DFT results

## TaGe [F4̄3m]
PET-MAD-S 1.6 (machine-learned potential) results
average volume per atom: 25 Å^3/atom

## HfSiGe₂ [Pm]
PET-OMat-S (machine-learned potential) results
remark: doubtful
average volume per atom: 21 Å^3/atom